Calculated properties

| compound | symmetry | system | method | remark | result |
|---|---|---|---|---|---|
| bixbyite diindium trioxide | - | defect pair of N substituting for O and Ge substituting for In, charge +1, spin 1/2, on the In site with 6 O at a mean 2.18 Å, about C1 symmetry, nucleus: O with 1 Ge at 1.98 Å and 3 In at 2.26 to 2.29 Å, 2.64 Å from the atom with the most spin | HSE06 | this charge is never the stable one | ¹⁷O isotropic hyperfine coupling constant -18.8 MHz; ¹⁷O anisotropic hfi parameter (A∥ − a)/2 -12.2 MHz; nuclear quadrupole coupling constant of ¹⁷O 3.46 MHz; asymmetry parameter η 0.72; site spin magnetisation (Voronoi-cell integration) 0.068 electrons; net s-electron spin within the atom's projector augmented-wave sphere 0.003 electrons |
| hafnium(IV) oxide | Pca2$_1$, orthorhombic | oxygen–hafnium divacancy, charge -1, spin 1/2, on the O site with 3 Hf at a mean 2.10 Å, about C1 symmetry, nucleus: O with 3 Hf at 2.06 to 2.21 Å and 1 O at 2.22 Å, 2.22 Å from the atom with the most spin | r2SCAN on HSE06 geometries | this charge is never the stable one; the electron may be partly the host's own; in a test radical the isotropic part was over 25% off the all-electron value | ¹⁷O isotropic hyperfine coupling constant -65.1 MHz; ¹⁷O anisotropic hfi parameter (A∥ − a)/2 -47.6 MHz |
| wurtzite zinc monoxide | P6$_3$mc, hexagonal | defect pair of a Zn vacancy and Li substituting for Zn, charge -2, spin 1/2, about C1 symmetry, nucleus: O with 2 Zn at 1.97 Å and 1 Li at 1.98 Å, with the most spin | r2SCAN on HSE06 geometries | in a test radical the isotropic part was over 25% off the all-electron value | ¹⁷O isotropic hyperfine coupling constant -95.7 MHz; ¹⁷O anisotropic hfi parameter (A∥ − a)/2 -115 MHz |
| hafnium zirconate | Pc, monoclinic | Cu substituting for Hf, polar orthorhombic phase, Hf and Zr in alternate (001) planes, charge -2, spin 1/2, about C1 symmetry, nucleus: O with 1 Cu at 1.99 Å, 1 Hf at 2.08 Å and 1 Zr at 2.09 Å, 1.99 Å from the atom with the most spin, mean of 2 alike | r2SCAN on HSE06 geometries | in a test radical the isotropic part was over 25% off the all-electron value | ¹⁷O isotropic hyperfine coupling constant -43.8 MHz; ¹⁷O anisotropic hfi parameter (A∥ − a)/2 -13.6 MHz |